Task: estimate the r²SCAN result for an isolated Mn solute atom in monoclinic hafnium titanium nitride (HfTi5N5) (C2/m).
Answer: manganese heat of solution 1.33 eV, manganese solution energy E_sol at saturation 1.39 eV and change in supercell volume due to one Mn atom 0.5 Å^3